At the DFT-r2SCAN level, interstitial F at the In core of the 30° Shockley partial in InP (F-43m) (Burgers vector 1/6⟨112⟩, line along ⟨110⟩, glide plane (111), core structure: glide set, with its core atoms paired along the line, one defect per 16.7 Å of line) shows a shortest interatomic distance from F in the bulk crystal (charge state -1) of 2.41 Å and a Löwdin atomic charge on F in the bulk (q = -1) of -0.54 e.